Computed values

Crystal & Case & Method & Remark & Bond length averaged over the stretching bonds [Å] \\
\hline
amorphous InGaZnO4 with 6.9 OH per nm² & band of the antisymmetric Si-C stretch of CH3 bonded to Si (mixed with the rock of CH3 bonded to Si; 2 modes per cell) at the reacting site after the step O-H* + SiMe3(NMe2) → O-SiMe3* + HNMe2, 1.2 nm² cell & PBEsol & one small patch, and a learned potential made the glass; the product may have lower forms & 1.874 \\